Computed values

According to r2SCAN+U, TlCoGaF6 in C2 has a VBM offset between the two spin channels of 0.51 eV and a conduction band edge splitting ΔE_c between spin channels of 0.44 eV.
According to r2SCAN+U, Fe3P6O20 in C2221 has a VBM offset between the two spin channels of 0.05 eV and a conduction band edge splitting ΔE_c between spin channels of 2.45 eV.